Simulation summary

r2SCAN predicts that the complex formed by a vacancy on the O sublattice and N on the O site (V_O–N_O) in monoclinic gallium sesquioxide (O sites: CN = 3 to Ga, d_avg = 1.91 Å, and CN = 4 to Ga, d_avg = 2.01 Å, M = 0 μB (q = +1), 1 μB (q = 0), metastable at q = +1) (remark: one charge is never the lowest (negative U); the host also self-traps holes; such energies were too low in their lab check) has a vertical emission energy for recombination of a valence band hole with the defect in charge state 0 of 0.81 eV.
PBEsol ΔSCF on r2SCAN geometries predicts that the complex formed by N on the O site and N on the O site (N_O–N_O) in alpha-quartz germanium(IV) oxide (charge 0, atom: N with 1 N at 1.50 Å and 2 Ge at 1.85 to 1.86 Å, part of the defect) (remark: such values missed their lab check) has a N 1s core-level binding energy shift relative to substitutional N on the O site in charge state -1 of 3.50 eV.
harmonic transition-state theory on r2SCAN+rVV10//rev-vdW-DF2 gives the reaction AlH3(N(CH3)3)* → AlH3* + N(CH3)3* on Al/Ni-terminated NiAl(110) precovered with 2.1 PF3 per nm² (0.94 nm² cell) (remark: the same calculation in rev-vdW-DF2 missed its lab check on clean surfaces' barriers; only an estimate, as no saddle converged; may be too fast, as any rise to the separated fragments isn't counted) a log10(kf/s⁻¹) at 200 °C of 4.8, a log10(kf/s⁻¹) at 300 °C of 6.4, a log10(kf/s⁻¹) at 400 °C of 7.6 and a log10 of the reactive sticking coefficient at 300 °C, neglecting site blocking by the layer of 0.0.
HSE06 gives C on O's site with added H near the interface of amorphous Al2O3 on β-Ga2O3(-201) (site 0.8 Å deep in the β-Ga₂O₃ layer from interface 1) (remark: one site in one model; the passivant doesn't stay bonded at the defect; the defect moves or rebonds away from this site) a net magnetic moment (spin only) in charge state +7 of 0.00 Bohr magnetons.
r2SCAN+rVV10 predicts that the band of the bend of OH bonded to Si (mixed with the motion of the slab's own bonds; Si-O stretch of OH bonded to Si; the lower in wavenumber of 2 such; 2 modes per cell) at the reacting site after the step O-H* + HfCl4 → O-HfCl3* + HCl on SiO₂(101) (α-cristobalite, 4.9 single silanols/nm²) (in-plane cell area of 1.6 nm²) (remark: such values missed their lab check in r2SCAN+rVV10; the product may have lower forms; less sure, as it couples to atoms that were held) has a mean harmonic wavenumber weighted by IR intensity of 863 cm-1.
CCSD(T)//ωB97X-D3(BJ) gives gas-phase Co(O₂CH)₂ fragmentation yielding Co(O₂CH) and O₂CH (remark: not checked against measurements) a bond cleavage energy at 0 K of 5.20 eV.
PBE0-D3(BJ)/SMD//B3LYP-D4 predicts that neutral aqueous hydrolysis of InCl₂(H₂O)–NHIn(OH)₂(H₂O) (a cluster mimicking InN) at the In–N bond (model with 3 extra explicit waters, bond hydrolysis in pure water) (remark: this method missed its lab check; the change with temperature is unreliable; the metal has fewer neighbors than in many solids, so may react far more easily than its film; the metal may hold too few waters; ωB97M-V's barriers on metals are below measured ones; forms with a further bridge, which can be much lower, were left out) has a base-10 logarithm of the per-bond Eyring rate (s⁻¹) in neat water at 80 °C of 3.3 and a base-10 logarithm of the per-bond Eyring rate (s⁻¹) in neat water at 160 °C of 4.5.
DD-PBE0 on HSE06 geometries predicts that Cl on the O site (Cl_O) in cubic yttrium sesquioxide (space group Ia3̄) (charge state 0, total spin 1/2, approximate point group C1) has a sum of Cl atomic spin populations of 0.01 electrons, a sum of O atomic spin populations of 0.34 electrons and a sum of Y atomic spin populations of 0.65 electrons.